| Crystal | Space group | Case | Theory | Remark | Result |
|---|---|---|---|---|---|
| B3N2As | P3m1, #156 | P = 8 GPa | r²SCAN | - | resistivity ρ at 300 K 22 μΩ·cm |
| C2BiO3 | C2/m | -1.6% biaxial strain in the (100) plane | rVV10 | - | minimum optical phonon frequency ω_min at the Γ point (imaginary modes negative) 35.44 cm^-1 |
| V4Co4SiGe3 | P-43m, #215 | P = 4 GPa | GW (G0W0 from PBEsol) | - | theoretical electronic band gap 1.0 eV |
| CaBiAsO6 | P312, #149 | - | G0W0+BSE | - | lowest direct exciton binding energy 0.739 eV; lowest optically allowed excitonic transition energy 3.038 eV; RI at 589 nm (incl. excitons) 2.114 |
| AcF2I | P-3m1 | - | r²SCAN+rVV10 | - | atomic volume 24 Å³/atom |
| Ag3AsS4 | I-42m | - | SevenNet-0 (machine-learned potential) | - | VRH shear modulus G 7.84 GPa; modulus of elasticity (Hill average) 22.30 GPa; elastic stiffness c11 57.28 GPa; elastic stiffness c12 46.51 GPa; elastic stiffness c13 43.49 GPa; elastic stiffness c33 52.56 GPa |
| YCo2GeAs | Fmm2, #42 | - | PET-OMat-S (machine-learned potential) | - | maximum phonon frequency at Γ (simulation cell) 291.8 cm^-1 |
| Ti3MoAl2C2 | P3m1, #156 | - | HSE | - | theoretical electronic band gap 0.0 eV |
| AlGeO3 | P-31m, #162 | - | GGA-PBEsol | - | long-wavelength index of refraction (isotropic average) 1.886; extraordinary minus ordinary refractive index 0.101 |
| Mg4SSe2Te | R3m, #160 | - | PET-OMat-S (machine-learned potential) | - | elastic stiffness c44 11.83 GPa; Voigt-Reuss-Hill Poisson ratio ν_VRH 0.349; polycrystalline longitudinal sound velocity 4.468 km s⁻¹; v_t (polycrystal) 2.153 km s⁻¹; Debye temperature (elastic) 238.3 K |
| Ca2AlBiO6 | I4/m | on the lattice of Sr2AlBiO6 | HSE | - | theoretical E_g (direct) 2.471 eV |
| BeCdHgSe3 | P3m1, #156 | - | rMGGAC | - | theoretical electronic band gap 1.6 eV |
| Ba2Ga3Si3In2 | C2, #5 | - | HSE | doubtful: it includes the strain energy of another functional's geometry | formation energy per atom -0.2 eV atom⁻¹ |
| NbTa2W3 | P2/m, #10 | - | GGA-PBEsol | without LO-TO splitting | highest optical phonon frequency at Γ 232 cm^-1 |
| Cs2K2Mg4SbAs3 | I4mm | +0.75% biaxial strain in the (001) plane | HSE | without LO-TO splitting | highest optical phonon frequency at Γ 307 cm^-1 |
| ordered AlAs0.2Sb0.8 | R3m, #160 | - | MACE-MPA-0 (machine-learned potential) | - | minimum optical phonon frequency ω_min at the Γ point (imaginary modes negative) 37.94 cm^-1 |
| ordered Y2In0.5Al0.5 | P-6m2, #187 | - | GGA-PBEsol | - | elastic stiffness c33 103.9 GPa; elastic stiffness c44 37.56 GPa; Voigt-Reuss-Hill Poisson ratio ν_VRH 0.298; polycrystalline longitudinal sound velocity 4.278 km s⁻¹; v_t (polycrystal) 2.294 km s⁻¹; Debye temperature (elastic) 255.9 K |
| RbLiZnF6 | P312 | - | vdW-DF-C09 | - | minimum optical phonon frequency ω_min at the Γ point (imaginary modes negative) 22.61 cm^-1 |
| In4AsBi3 | P-43m | - | SevenNet-0 (machine-learned potential) | - | formation energy per atom 0.0 eV atom⁻¹ |
| Ba2GeSiN4 | I-4, #82 | - | AFQMC | - | atomization energy per atom 4.919 eV atom⁻¹ |
| Mg2La2Cu2Si3Ge | C2 | - | PET-MAD-S 1.6 (machine-learned potential) | - | atomic volume 19 Å³/atom |
| Sc2WN4 | Fddd, #70 | - | r²SCAN+D3(BJ) | - | formation energy per atom -1.4 eV atom⁻¹ |
| Zn2In3AlO8 | R-3m, #166 | - | GW (G0W0 from r²SCAN) | - | theoretical E_g (direct) 3.430 eV |
| Pb2LaS3 | P-3m1, #164 | - | PET-OMat-S (machine-learned potential) | - | atomic volume 28 Å³/atom |